Calculated properties

[HSE06 on r2SCAN geometries] amorphous InGaZnO4 of low density (5.53 g/cm³), O atom (bonded to 2 In and 2 Zn; 2.44 Å from the defect) at an O vacancy (charge +2; the missing O was bonded to 2 In, 1 Ga and 1 Zn; nearest metals Zn at 2.2 Å, In at 2.5 Å, In at 2.6 Å, Ga at 3.0 Å and Ga at 3.3 Å) (remark: such values missed their lab check; a learned potential made the glass; includes a lasting rearrangement of the glass): quadrupole coupling C_Q of ¹⁷O = 2.75 MHz